Computed values

r2SCAN ΔSCF predicts that gallium-site cadmium neighboring a gallium vacancy in gallium phosphide (charge -2, atom: P with 2 Ga at 2.39 to 2.40 Å, 1 P at 2.45 Å and 1 Cd at 2.76 Å, 1.7 Å from the defect) (remark: such values missed their lab check, which had only other elements; one k-point can split like atoms by about 0.3 eV) has a P 2p BE shift due to initial-state effects, relative to the perfect lattice of -0.07 eV.